Calculated properties

We ran DFT-r2SCAN on an Ge atom inserted into amorphous SiBCN containing 8% H (charge q = 0, average of all cells) (remark: not checked against measurements; the glass is a bond-switching model; the guest binds to a flaw of the glass in some cells; a lower path may be missing) and found that its barrier to migrate 10 Å from its lowest site is 2.74 eV.